Calculated properties

r²SCAN run on [12̄10] symmetric tilt grain boundary with (303̄1) boundary plane in hcp Ru, strained perpendicular to the boundary plane at 0 K, in-plane lattice constants frozen, 60-site cell, smallest lateral dimension 2.7 Å, interboundary distance 12 Å, ENCUT 450 eV, strain from the clean-bicrystal length (remark: a lower structure of the boundary may exist; the cell's two boundaries interact; not fully relaxed) finished: radius of the largest void, to the nearest nucleus (at 15% strain) = 3.0 Å, largest lateral slip between neighbouring atoms (at 15% strain) = 1.6 Å
r²SCAN run on substitutional Cd at the Σ5(210)[001] symmetric tilt grain boundary in fcc Al, 32-site bicrystal (narrowest width 4.0 Å, GBs 15 Å apart) with one Cd per 0.18 nm² of GB, stretched normal to the GB plane at 0 K with the lateral cell vectors frozen, strain defined with respect to the clean GB cell's length finished: radius of the largest void, to the nearest nucleus (at 18% strain) = 3.0 Å, largest lateral slip between neighbouring atoms (at 18% strain) = 2.7 Å
r²SCAN run on Zr substituting for Ni at the Σ5 (210)[001] symmetric tilt grain boundary in CsCl-type NiAl, 88-site bicrystal (narrowest width 5.7 Å, GBs 14 Å apart) with one Zr per 0.37 nm² of GB, stretched normal to the GB plane at 0 K with the lateral cell vectors frozen, strain defined with respect to the clean GB cell's length (remark: not fully relaxed) finished: radius of the largest void, to the nearest nucleus (at 30% strain) = 3.6 Å, largest lateral slip between neighbouring atoms (at 30% strain) = 2.5 Å
r²SCAN run on Σ99 (771)[1-10] symmetric tilt grain boundary in fcc Cu, strained perpendicular to the boundary plane at 0 K, in-plane lattice constants frozen, 66-site cell, smallest lateral dimension 2.5 Å, interboundary distance 12 Å, ENCUT 450 eV, strain from the clean-bicrystal length (remark: a lower structure of the boundary exists; not fully relaxed) finished: radius of the largest void, to the nearest nucleus (at 27% strain) = 4.1 Å, largest lateral slip between neighbouring atoms (at 27% strain) = 3.1 Å